Computed values

formula & system & theory & remark & oxygen K-edge XAS onset (0.25 Mb cross-section threshold) [eV] & O K-edge absorption centroid position in the 528–548 eV window [eV] & E$_{peak}$ (O K-edge XAS, peak 1 of 4) [eV] & O K-edge photoabsorption peak location (no. 2 of 4) [eV] & position of the 3rd of 4 oxygen K-edge X-ray absorption peaks [eV] & energy position of peak 4 of 4 in the O K-edge X-ray absorption near-edge structure [eV] \\
\hline
In-Ga-O in the amorphous phase (In:Ga at. ratio 1:2) & O atom (neighbours Ga at 1.86 Å (which has 4 O), Ga at 1.87 Å (3 O), In at 2.27 Å (6 O); 2.2 Å from the defect) at an O vacancy (charge 0; the missing O was bonded to 1 In and 2 Ga; nearest metals Ga at 1.2 Å, In at 2.2 Å, Ga at 2.6 Å, Ga at 2.8 Å and Ga at 3.5 Å), broadened by 1 eV, energy scale aligned to the experimental peak of ZnO & r2SCAN with half a core hole & such values missed their lab check; a learned potential made the glass & 531.91 & 538.54 & 533.4 & 535.2 & 536.6 & 539.7 \\